compound	symmetry	system	method	remark	result	experiment
YPO4(110) [I41/amd]/CuInO2(01-12) [R-3m] interface, coincidence cell 2	-	-	r2SCAN+rVV10	-	interfacial work of separation 0.802 J m⁻²; minimum atom–atom distance between film and substrate 2.22 Å; interface dipole -0.00939 eV	-
NbPd3(001) [I4/mmm] contact to MgO(100) [Fm-3m]	-	-	r2SCAN+rVV10 with HSE06 band edges	this method failed a lab check: a barrier's change between two metals on one substrate	electron Schottky barrier 2.49 eV; hole Schottky barrier 4.20 eV	-
Y(0001)/1L WSe2 junction	-	-	r2SCAN+rVV10 with HSE06 band edges	this method failed a lab check: a barrier's change between two contacts, against spectra	electron Schottky barrier 0.847 eV; hole Schottky barrier 0.903 eV	-
Mo7C3	P63, hexagonal	-	DFT (r2SCAN)	-	magnetization M 0.00 μB per atom	-
nickelphosphide (Ni3P)	-	(130) surface plane, no spin	DFT (r2SCAN)	-	surface formation energy 1.85 J m⁻²	-
P63mc InN(11-20) on C2/m AlNbO4(001)	-	-	r2SCAN+rVV10 with HSE06 band edges	-	valence band step from the substrate to the film 2.00 eV; conduction band step from the substrate to the film -2.43 eV	-
ZrS(001) [P4/nmm]/GeSe(100) [Pnma] interface	-	-	r2SCAN+rVV10	this method failed a lab check: work of separation	interfacial work of separation 0.441 J m⁻²	-
BaAg2(011) [Imma]/Ti5Si4(100) [P41212] interface	-	-	r2SCAN+rVV10	-	interfacial work of separation 1.72 J m⁻²; minimum atom–atom distance between film and substrate 2.51 Å; work function of the film minus that of the substrate -1.56 eV	-
BaF2(110) [Fm-3m]/AgAlTe2(110) [I-42d] interface	-	-	r2SCAN+rVV10	-	interfacial work of separation 0.807 J m⁻²; minimum atom–atom distance between film and substrate 1.72 Å; interface dipole -1.81 eV	-
CaY3Si8	P-4m2, tetragonal	-	DFT (r2SCAN)	-	ΔEf -0.53 eV atom⁻¹	-
Ti3Zn	Pm-3m, cubic	-	DFT (r2SCAN)	-	B0 108 GPa	-
Na3As(0001) [P63/mmc]/SrZrO3(100) [Pm-3m] interface	-	-	r2SCAN+rVV10	-	interfacial work of separation 1.22 J m⁻²; minimum atom–atom distance between film and substrate 2.31 Å; interface dipole -0.558 eV	-
Mg4HgAl2Te4Se4	I-4m2	-	an estimate of the branch point (r2SCAN+rVV10)	-	E_CNL − EV 0.96 eV	-
BeGa2SiAs4	I-42m	-	G₀W₀@r2SCAN (with r2SCAN's spin-orbit coupling added)	-	calculated direct QP gap (G₀W₀+SOC) 1.97 eV; smallest vertical gap minus band gap by single-shot GW including spin-orbit effects 0.05 eV	-
I4/mmm In(101) on F-43m GaSb(111)A	-	-	r2SCAN+rVV10 with HSE06 band edges	this method failed a lab check: a barrier's change between two metals on one substrate	electron Schottky barrier 0.542 eV; hole Schottky barrier 0.0721 eV	In on GaSb: Schottky barrier for electrons = 0.6 eV (300 K, n-type; average where reported values spread)
Cu(111) [Fm-3m] contact to ZrO2(110) [P21/c]	-	-	r2SCAN+rVV10 with HSE06 band edges	this method failed a lab check: a barrier's change between two metals on one substrate	electron Schottky barrier 1.76 eV; hole Schottky barrier 3.45 eV	Cu on ZrO2: Schottky barrier for electrons = 3.25 eV (ALD film on (100) Si, internal photoemission)
Fm-3m BaSe(100) on Imm2 SrSi6N8(100)	-	-	r2SCAN+rVV10	-	interfacial work of separation 1.68 J m⁻²; minimum atom–atom distance between film and substrate 2.34 Å; interface dipole -1.88 eV	-
Pb(001)/Mo2N(001) (anti-anatase type)	-	-	r2SCAN+rVV10	-	interfacial work of separation 1.77 J m⁻²; work of adhesion (limited to the metal's work of cohesion) 0.933 J m⁻²; angle of contact 0 degrees; vertical distance across the interface 2.37 Å	-
Hg5Al2Te8	I-4m2, tetragonal	-	r2SCAN+rVV10	-	ΔEf -0.29 eV atom⁻¹	-
LaPd3(100) [Pm-3m]/GaP(110) [F-43m] interface	-	-	r2SCAN+rVV10	this method failed a lab check: work of separation	interfacial work of separation 2.48 J m⁻²	-
AgCl(100) [Fm-3m]/NaHoS2(10-14) [R-3m] interface	-	-	r2SCAN+rVV10	-	interfacial work of separation 1.07 J m⁻²; minimum atom–atom distance between film and substrate 2.53 Å; interface dipole 0.778 eV	-
CaWO4(112) [I41/a] on top of LaVO4(001) [P21/c]	-	-	r2SCAN+rVV10 with HSE06 band edges	-	valence band step from the substrate to the film 0.181 eV; conduction band step from the substrate to the film 0.643 eV	-
Ta5B6	Cmmm, orthorhombic	(101) surface plane	DFT (r2SCAN)	-	electron work function 4.34 eV	-
CaF2(111) [Fm-3m] on top of CaWO4(112) [I41/a]	-	-	r2SCAN+rVV10 with HSE06 band edges	-	valence band step from the substrate to the film -1.05 eV; conduction band step from the substrate to the film 2.86 eV	-